Formula  Space group  Method  Computed E<sub>gap</sub> [eV]
monoclinic Co1 In7 Ni14  C2/m, no. 12  r²SCAN  0.00